DFT results

BaCoO2 in Cmme, orthorhombic ((010)-plane biaxial strain: +1.5%, cell clamped out of plane) was studied in PBEsol, where its mean distance to the nearest neighbour equals 2.173 Å, its shortest distance from Ba to its first shell of neighbours equals 2.689 Å and its longest distance from Ba to its first shell of neighbours equals 3.289 Å.

Within PET-OMAD-S (machine-learned potential), Mg3Lu4Ga in P4/mmm, tetragonal is found to have a volume of 24 Å³/atom.

CdHg4S5 in I-4, tetragonal was studied in HSE06, where its formation energy equals -0.3 eV/atom.

Hg3MgS4 in Amm2, orthorhombic was studied in B1WC, where its theoretical smallest direct gap equals 1.097 eV.

Within LDA, Sc6CrIr5 in Immm, orthorhombic (at 6 GPa) is found to have a magnetic moment of 0.2 μB/atom.

Within LDA, TiRuCoCu in Pmmm, orthorhombic (remark: doubtful: it includes the strain energy of another functional's geometry) is found to have a formation energy of -0.2 eV/atom.

Ti5SSe5Te4 in P3m1 was studied in r²SCAN+D3(BJ), where its volume equals 24 Å³/atom.

Ag12CuIn3 in P4/mmm, tetragonal (under uniaxial strain of +2.4% in the [110] direction) was studied in r2SCAN, where its theoretical band gap equals 0.0 eV.